First-principles data

[r2SCAN ΔSCF on r2SCAN+rVV10 geometries] F/Si(100)-(2×1) (1 ML, one F per dimer atom), surface Si atom (bonded to H and 3 Si; 1.5 Å below the adsorbate-free surface's top heavy atom) beside reacted SiH3(NiPr2) (split into C6H16FNSi (with F from the slab, with no bond to the surface) and H (on Si)), surface coverage 0.85 nm⁻² (remark: its lab check passed, but had no case like this; other products may be lower): Si 2p3/2 initial-state shift vs. the substrate line = -0.19 eV